Simulation summary

rev-vdW-DF2 predicts that KOsOCl4 in #12 has a volume of 22.1 Å³ per atom.

r²SCAN predicts that Pb2Te5 in #12 has a volume of 38.3 Å³ per atom.